r2SCAN on r2SCAN+rVV10 geometries predicts that an N atom (in C4H11N2Sb; bonded to 2 C and Sb; accepting an H bond from O) of the adsorbed product of the step O-Sb(NMe2)2* + H → O-Sb(NMe2)(NMeCH2)* + H2 (earlier: Sb(NMe2)3 binds at O-H and loses NMe2 as HNMe2) on α-cristobalite SiO2(101) surface with 4.9 single silanol groups per nm² (adsorbed at a surface density of 0.61 × 10¹⁴ per cm²) (remark: the product may have lower forms) has a ground-state QTAIM charge of N of -1.24 e.
DFT (r2SCAN) predicts that a defect pair of an Al-on-Ga substitution and an Al-on-Ga substitution in wurtzite gallium(III) nitride (space group P63mc, hexagonal) (defect charge of 0) has a net atomic charge from Bader analysis for one N atom 3.3 Å from the center of the defect of -1.80 e, a net atomic charge from Bader analysis for one Ga atom 4.0 Å from the center of the defect of 1.61 e and a q_Bader(Ga) averaged over 2 atoms 4.6 Å from the defect center of 1.61 e.